Calculated properties

With PBEsol+D3, we obtain for a neutral vacant Ga site (site 3 of 7) in ordered In0.125Ga0.875As (P1) (relative to the pure elements, supercell of 32 atoms) (remark: doubtful: it includes the strain energy of another functional's geometry) a formation enthalpy of 3.0 eV. Calculations on a neutral vacancy (site 2 of 3) in open-framework Si (Si24) (Cmcm) (relative to the pure elements, supercell of 36 atoms) with MACE-MPA-0 (machine-learned potential) yield a formation enthalpy of 2.6 eV. Calculations on a neutral N vacancy (site 2 of 4) in α-Si3N4 (P31c) (28-atom cell, Si-rich) with PBE (remark: doubtful: it includes the strain energy of another functional's geometry) yield a formation enthalpy of 3.6 eV. With r²SCAN+D3(BJ), we obtain for neutral Se on the Te site in ordered HfS0.5SeTe0.5 (P3m1) (relative to the pure elements, supercell of 24 atoms) a formation enthalpy of -0.9 eV. With rSCAN, we obtain for neutral Si on the Ge site (site 2 of 2) in GeSi6 (Cm) (42-atom supercell, Si-rich conditions) (remark: doubtful: it includes the strain energy of another functional's geometry) a formation enthalpy of 0.0 eV. With r2SCAN, we obtain for neutral Se on the Ag site in AgSe (F-43m) (32-atom supercell, Se-rich conditions) a formation enthalpy of 0.2 eV. With PET-OMat-S (machine-learned potential), we obtain for neutral Se on the W site in NbWSe2Te2 (P3m1) (relative to the pure elements, supercell of 24 atoms) (remark: doubtful: it includes the strain energy of another functional's geometry) a formation enthalpy of 3.4 eV. Calculations on a neutral vacant Ge site in ordered WGe0.5Si1.5 (Amm2) (relative to the pure elements, supercell of 36 atoms) with PBE yield a formation enthalpy of 1.5 eV. With SevenNet-0 (machine-learned potential), we obtain for a neutral vacant Zr site in ordered Zr0.25Ti0.75N (Pm-3m) (relative to the pure elements, supercell of 32 atoms) a formation enthalpy of 3.6 eV. Calculations on a neutral vacant Li site (site 2 of 2) in Li2CuMoWO8 (P1) (relative to the pure elements, supercell of 26 atoms) with r²SCAN+rVV10 (remark: doubtful: it includes the strain energy of another functional's geometry) yield a formation enthalpy of 5.0 eV. With PBE, we obtain for a neutral Mo vacancy (site 1 of 2) in MoN (P63/mmc) (under -1% of biaxial strain in the (0001) plane, 32-atom cell, Mo-rich) a formation enthalpy of 0.9 eV. Calculations on neutral B in an interstitial position in ordered TiTa0.5Nb0.5Ru2 (P4/mmm) (relative to the pure elements, supercell of 32 atoms) with PBEsol yield a formation enthalpy of 0.7 eV. With PBE, we obtain for a neutral H interstitial in GaP (R-3m) (28-atom cell, Ga-rich) a formation enthalpy of 1.3 eV. Calculations on neutral Si on the Pd site in Co2PtPdSi4 (Pm) (relative to the pure elements, supercell of 32 atoms) with PBE (remark: doubtful: it includes the strain energy of another functional's geometry) yield a formation enthalpy of 2.2 eV. With SCAN, we obtain for a neutral vacant O site in Li8PbO6 (R-3) (relative to the pure elements, supercell of 30 atoms) (remark: doubtful: it includes the strain energy of another functional's geometry) a formation enthalpy of 3.5 eV. Calculations on a neutral vacant Zr site (site 1 of 2) in HfZr3Ti2N6 (P-3m1) (relative to the pure elements, supercell of 48 atoms) with RPBE (remark: doubtful: it includes the strain energy of another functional's geometry) yield a formation enthalpy of 2.0 eV. With WC, we obtain for neutral Sb on the Nb site in Na2NbSbO6 (R3) (relative to the pure elements, supercell of 40 atoms) (remark: doubtful: it includes the strain energy of another functional's geometry) a formation enthalpy of 4.1 eV. Calculations on a neutral Ge vacancy (site 3 of 4) in Si3Ge5 (Pmm2) (under +0.75% of biaxial strain in the (100) plane ({110} on the underlying cubic axes), 32-atom cell, Ge-rich) with SCAN (remark: doubtful: it includes the strain energy of another functional's geometry) yield a formation enthalpy of 3.7 eV. With MACE-MPA-0 (machine-learned potential), we obtain for a neutral Se interstitial in ZrSeTe (P3m1) (27-atom cell, from the pure elements) (remark: doubtful: it includes the strain energy of another functional's geometry) a formation enthalpy of 1.9 eV. Calculations on a neutral P vacancy (next to 2 Ga and 2 In) in In2Ga2AlP5 (Cm) (30-atom cell, from the pure elements) with LDA (remark: doubtful: it includes the strain energy of another functional's geometry) yield a formation enthalpy of 2.9 eV. With PBE, we obtain for a neutral vacant Cd site (site 2 of 5) in Cd5HgS3Te3 (Pm) (relative to the pure elements, supercell of 24 atoms) a formation enthalpy of 2.2 eV. Calculations on a neutral N interstitial in TiN (I4/mmm) (under -4.5% of biaxial strain in the (001) plane, 32-atom cell, N-rich) with PBEsol (remark: doubtful: it includes the strain energy of another functional's geometry) yield a formation enthalpy of 5.8 eV. With LAK, we obtain for a neutral B vacancy (site 2 of 2) in TiNbB2 (Amm2) (28-atom cell, from the pure elements) (remark: doubtful: it includes the strain energy of another functional's geometry) a formation enthalpy of 3.3 eV. With MS2, we obtain for a neutral native P interstitial in ordered Ga0.4Al0.6P0.6As0.4 (Imm2) (relative to the pure elements, supercell of 30 atoms) (remark: doubtful: it includes the strain energy of another functional's geometry) a formation enthalpy of 3.2 eV.